{"compound": "4H-silicon carbide", "space_group": "P6_3mc", "system": "nearest-neighbor N_{C}–P_{C} pair, 4H polytype, charge +1, spin 1/2, on the hexagonal site of C and the hexagonal site of C, about C1 symmetry, nucleus: Si with 4 C at 1.87 to 1.89 Å, 2.76 Å from the atom with the most spin", "method": "HSE06", "remark": "sensitive to the k-mesh; the isotropic part lacks core polarization", "isotropic HFCC of ²⁹Si [MHz]": -28.3, "²⁹Si anisotropic hyperfine parameter b (with A∥ = a + 2b) [MHz]": -1.10}
{"compound": "GaAs(100)-(2×2), ending in As-S pairs", "system": "surface Ga atom (bonded to 3 As and S; 1.5 Å below the surface's top heavy atom; one of 8 alike)", "method": "r2SCAN ΔSCF on r2SCAN+rVV10 geometries", "remark": "its lab check passed, but had no case like this; its calibration, in a metal, may not carry over", "Ga 2p3/2 XPS binding energy on the vacuum scale with single-line experimental calibration [eV]": 1122.25}
{"compound": "amorphous In-Ga-Zn oxide (In:Ga:Zn = 1:1:2)", "system": "Zn atom (bonded to 4 O; 2.50 Å from the defect) at interstitial H (charge +1; as a hydroxyl; nearest metals Zn at 2.5 Å, Zn at 2.6 Å, In at 2.7 Å, In at 2.8 Å and Ga at 2.9 Å)", "method": "r2SCAN", "remark": "such values missed their lab check; a learned potential made the glass; includes a lasting rearrangement of the glass", "⁶⁷Zn quadrupole coupling constant (C_Q) [MHz]": -20.9, "quadrupole asymmetry parameter η": 0.75}
{"compound": "clean TiN(100)", "system": "Si2Cl6 adsorbed, in-plane cell area 1.16 nm²", "method": "optB88-vdW//r2SCAN+rVV10", "remark": "not checked against measurements; the adsorbed molecule has a nearly broken bond", "E_ads of the molecule (negative = bound) [eV]": -3.08}
{"compound": "amorphous In-Ga-Zn oxide (In:Ga:Zn = 2:1:3)", "system": "O atom (bonded to 2 In, 1 Ga and 1 Zn; 3.85 Å from the defect) at an O vacancy (charge 0; the missing O was bonded to 1 In, 1 Ga and 2 Zn; nearest metals Zn at 1.7 Å, In at 1.7 Å, Ga at 2.0 Å, Zn at 2.4 Å and Zn at 3.5 Å)", "method": "LAK on r2SCAN geometries", "remark": "such values missed their lab check; a learned potential made the glass; it may ionize in a larger cell; includes a lasting rearrangement of the glass", "oxygen-17 quadrupolar coupling C_Q [MHz]": 0.48}
{"compound": "NH3 on Mo(110) with 7.1 preadsorbed NH per nm²", "system": "slab cell with a surface area of 1.12 nm²", "method": "rev-vdW-DF2", "remark": "the layer rearranges into a lower form than its reference; the search may have missed a lower arrangement of the layer", "shortest N-Mo distance (adsorbate N, surface Mo) [Å]": 2.32, "r(N–H) within the adsorbate [Å]": 1.03}
{"compound": "α-cristobalite SiO2(101) surface with a single-silanol density of 4.9 nm⁻²", "system": "reaction Hf-O-H* + SiH3(NiPr2) → Hf-O-SiH3* + HNiPr2 (next cycle's ligand exchange; following O-H* + HfCl4 → O-HfCl3* + HCl and then O-HfCl3* + H2O → O-HfCl2(OH)* + HCl and then O-HfCl2(OH)* + H2O → O-HfCl(OH)2* + HCl and then O-HfCl(OH)2* + H2O → O-Hf(OH)3* + HCl; the grafted Hf is bonded to one O and one OH of the surface), in-plane supercell area 1.63 nm²", "method": "rev-vdW-DF2//r2SCAN+rVV10", "remark": "not checked against measurements", "reactant adsorption energy (negative if bound) [eV]": -0.77, "reaction energy from separated reactants to separated products [eV]": -0.70, "E(separated products, best site found) − E(separated reactants) [eV]": -0.80, "energy of the adsorbed products relative to the separated reactants, before desorption [eV]": -1.39, "ΔE_des of the gaseous product [eV]": 0.69}
{"compound": "low-density amorphous InGaZnO4 (5.53 g/cm³)", "system": "O atom (bonded to 1 In, 1 Ga and 2 Zn; 2.50 Å from the defect) at interstitial H (charge -1; as H on metal; nearest metals Zn at 1.7 Å, Ga at 1.8 Å, Zn at 2.2 Å, Ga at 2.9 Å and Ga at 3.1 Å)", "method": "LAK on r2SCAN geometries", "remark": "such values missed their lab check; a learned potential made the glass; usually not the lowest form at this charge", "oxygen-17 quadrupolar coupling C_Q [MHz]": 3.32}